Calculated properties

| Compound | Symmetry | Theory | Calculated Eg [eV] | measured |
|---|---|---|---|---|
| orthorhombic perovskite barium titanate | - | PBEsol | 2.08 | BaTiO3 (tetragonal, P4mm): band gap = 3.3 eV |
| lanthanum ferrite (LaFeO3) | Pm-3m | r2SCAN | 0.00 | - |